First-principles data

1. Pd32Fe31P (#139): r2SCAN maximum on-site magnetic moment 3.32 Bohr magnetons, magnetisation μ0M 1.45 T, absolute spin polarisation at the Fermi level 54 %, magnetic energy difference ΔE = E_other − EFM (lowest-energy other order) 25 meV per magnetic atom
2. CuKTe3 (#15), spin-paired calculation: HSE06 theoretical VBM–CBM gap 0.82 eV
3. ZrW2O8 (P213): r2SCAN depth of the hole polaron level 2.64 eV, hole self-trapping energy 1.039 eV
4. MnGe2Se4 (#8): HSE06 theoretical VBM–CBM gap 0.00 eV